Crystal	Case	Method	Remark	Maximum total electron ionization cross section σ_max [Å²]	Incident electron energy at maximum ionization cross section [eV]
gaseous BH2(SiMe3)	name: (trimethylsilyl)borane	binary-encounter-Bethe (BEB) theory on Hartree-Fock orbitals with an ωB97M-V threshold	not checked against measurements	14.9	69
gaseous SiMe(OMe)3	name: trimethoxy(methyl)silane	binary-encounter-Bethe (BEB) theory on Hartree-Fock orbitals with an ωB97M-V threshold	not checked against measurements	17.8	84
gaseous Ti(C5Me5)(OMe)3	name: trimethoxo(pentamethylcyclopentadienyl)titanium	binary-encounter-Bethe (BEB) theory on Hartree-Fock orbitals with an ωB97M-V threshold	not checked against measurements; Hartree-Fock's electronic state may differ from DFT's	39.4	80
gaseous CoMe	name: methylcobalt	binary-encounter-Bethe (BEB) theory on Hartree-Fock orbitals with an ωB97M-V threshold	not checked against measurements; Hartree-Fock's electronic state may differ from DFT's	6.40	70
gaseous Sn(SH)2	name: bis(sulfanyl)tin	binary-encounter-Bethe (BEB) theory on Hartree-Fock orbitals with an ωB97M-V threshold	not checked against measurements	12.4	56
gaseous MoCl2(NCMe)	name: (acetonitrile)dichloromolybdenum	binary-encounter-Bethe (BEB) theory on Hartree-Fock orbitals with an ωB97M-V threshold	not checked against measurements; Hartree-Fock's electronic state may differ from DFT's	16.0	76
gaseous ZnMe(NHMe)	name: methyl(methylamido)zinc	binary-encounter-Bethe (BEB) theory on Hartree-Fock orbitals with an ωB97M-V threshold	not checked against measurements	11.3	78
gaseous TaOF3	name: trifluorooxotantalum	binary-encounter-Bethe (BEB) theory on Hartree-Fock orbitals with an ωB97M-V threshold	not checked against measurements; Hartree-Fock's electronic state may differ from DFT's	7.45	114
gaseous BBr3(SMe2)	name: tribromo(dimethyl sulfide)boron	binary-encounter-Bethe (BEB) theory on Hartree-Fock orbitals with an ωB97M-V threshold	not checked against measurements	22.5	66
gaseous NiCl2(OMe2)	name: dichloro(dimethyl ether)nickel	binary-encounter-Bethe (BEB) theory on Hartree-Fock orbitals with an ωB97M-V threshold	not checked against measurements; Hartree-Fock's electronic state may differ from DFT's	15.4	80
gaseous RhOBr2	name: dibromooxorhodium	binary-encounter-Bethe (BEB) theory on Hartree-Fock orbitals with an ωB97M-V threshold	not checked against measurements; Hartree-Fock's electronic state may differ from DFT's	12.6	74
gaseous OsO4	name: osmium tetroxide	binary-encounter-Bethe (BEB) theory on Hartree-Fock orbitals with an ωB97M-V threshold	not checked against measurements; its ionization threshold is unsure; Hartree-Fock's electronic state may differ from DFT's	8.53	104
gaseous Hf(SiMe3)Cl3	name: trichloro(trimethylsilyl)hafnium	binary-encounter-Bethe (BEB) theory on Hartree-Fock orbitals with an ωB97M-V threshold	not checked against measurements; Hartree-Fock's electronic state may differ from DFT's	24.6	70
gaseous RhFCl	name: chlorofluororhodium	binary-encounter-Bethe (BEB) theory on Hartree-Fock orbitals with an ωB97M-V threshold	not checked against measurements; Hartree-Fock's electronic state may differ from DFT's	8.56	86
gaseous WO2(OH)(OtBu)	name: (tert-butoxo)(hydroxo)dioxotungsten	binary-encounter-Bethe (BEB) theory on Hartree-Fock orbitals with an ωB97M-V threshold	not checked against measurements; Hartree-Fock's electronic state may differ from DFT's	19.0	88
gaseous IrCp(CO)(NH3)	name: ammine(carbonyl)(cyclopentadienyl)iridium	binary-encounter-Bethe (BEB) theory on Hartree-Fock orbitals with an ωB97M-V threshold	not checked against measurements; Hartree-Fock's electronic state may differ from DFT's	23.6	75
gaseous TiCpH2	name: (cyclopentadienyl)dihydridotitanium	binary-encounter-Bethe (BEB) theory on Hartree-Fock orbitals with an ωB97M-V threshold	not checked against measurements; Hartree-Fock's electronic state may differ from DFT's	15.9	70
gaseous Mo(NtBu)Br2	name: dibromo(tert-butylimido)molybdenum	binary-encounter-Bethe (BEB) theory on Hartree-Fock orbitals with an ωB97M-V threshold	not checked against measurements; Hartree-Fock's electronic state may differ from DFT's	23.6	72
gaseous Bi(vinyl)	name: vinylbismuth	binary-encounter-Bethe (BEB) theory on Hartree-Fock orbitals with an ωB97M-V threshold	not checked against measurements	10.2	57
gaseous Mo(NH2)3	name: triamidomolybdenum	binary-encounter-Bethe (BEB) theory on Hartree-Fock orbitals with an ωB97M-V threshold	not checked against measurements; Hartree-Fock's electronic state may differ from DFT's	13.0	76
gaseous SbOCl3	name: trichlorooxoantimony	binary-encounter-Bethe (BEB) theory on Hartree-Fock orbitals with an ωB97M-V threshold	not checked against measurements	13.4	76
gaseous IrCp(thf)	name: (cyclopentadienyl)(tetrahydrofuran)iridium	binary-encounter-Bethe (BEB) theory on Hartree-Fock orbitals with an ωB97M-V threshold	not checked against measurements; Hartree-Fock's electronic state may differ from DFT's; a ground state's spin is unsure	30.6	72